r²SCAN+rVV10 gives one Xe atom in BPSG (Si28B6P4O75 model, Si:B:P = 14:3:2) (at one cell's bottleneck, in a ring of 7 Si, 1 B and 8 O atoms, centred 1.62 Å from the nearest atom of the undisturbed glass, closest contact Xe to B 2.68 Å, at the transition state) (remark: the glass is a bond-switching model) an atoms-in-molecules (AIM) charge on xenon of 0.08 e, a greatest distance moved by any atom of the glass of 1.95 Å, a host strain energy of 1.75 eV and a strain energy still stored in the matrix after removal of the gas species of 0.14 eV.
r²SCAN+rVV10 gives one Xe atom in porous organosilica glass (SiCOH) with Me/Si = 2/3 (simulation cell: Si27C18O45H54) (at one cell's lowest site, centred 3.34 Å from the nearest atom of the undisturbed glass, closest contact Xe to H 3.38 Å, at rest) (remark: the glass is a bond-switching model) an atoms-in-molecules (AIM) charge on xenon of 0.02 e, a greatest distance moved by any atom of the glass of 0.05 Å and a host strain energy of 0.00 eV.